Crystal  Case  Functional  Remark  Result
amorphous In-Ga-Zn-O (In:Ga:Zn = 2:1:2)  O atom (bonded to 2 In and 1 Zn; 3.94 Å from the defect) at interstitial H (charge -1; as H on metal; nearest metals Zn at 1.7 Å, Ga at 2.0 Å, Zn at 2.0 Å, Ga at 3.1 Å and Zn at 3.2 Å)  r2SCAN meta-GGA  such values missed their lab check; a learned potential made the glass; usually not the lowest form at this charge  quadrupole coupling C_Q of ¹⁷O 5.46 MHz; field-gradient asymmetry η 0.81
reaction Hf(N(CH3)2)(Cp)* → Hf(N(CH3)2)* + (Cp)* on Si-terminated HfSi(210) (axes b < c < a)  -  RPBE//rev-vdW-DF2  this method puts whole depositions too far uphill  reaction energy (each species adsorbed separately) 1.54 eV